Q: What does GGA-PBEsol give for AlGaP2 (P-4m2)?
A: The lowest Γ-point phonon frequency excluding acoustic modes (imaginary reported as negative) is 116.2 cm-1.

Q: What does r²SCAN give for FeB-type TiSi (No. 62)?
A: The volume per atom is 15 A^3/atom.

Q: What does GGA-PBE give for K₂AuAs (No. 63)?
A: The volume per atom is 30 A^3/atom.

Q: What does vdW-DF2 give for Fe₃Co₄PtPd₄ (No. 25) ((010) plane strained biaxially by -0.75%)?
A: The calculated electronic band gap is 0.0 eV.

Task: estimate the PBEsol+D3(BJ)-ATM result for Zr₄Se₃S₅ (No. 8).
Answer: volume per atom 22 A^3/atom

Q: What does PET-OMat-S (machine-learned potential) give for Ti₂MoCu₃ (No. 156)?
A: The lowest Γ-point phonon frequency excluding acoustic modes (imaginary reported as negative) is -64.26 cm-1.

Q: What does GGA-PBEsol give for Hf5CrN6 (P4/mmm) (on the lattice of Hf5TiN6)?
A: The electronic density of states near the Fermi level (within about 0.4 eV) is 0.324 states/eV per atom, the spin polarisation near the Fermi level is 2.64 % and the maximum site-projected spin moment is 2.554 μ_B.

Q: What does PBE+U give for Mn3Cr4O6F6 (I-43m)?
A: The formation energy per atom is -2.2 eV per atom.